Simulation summary

- Sc2(CN2)3 (R-3c), neutral Sc vacancy, Sc-rich: r²SCAN formation energy without structural relaxation 12.97 eV, Δμ_tot 1 Bohr magnetons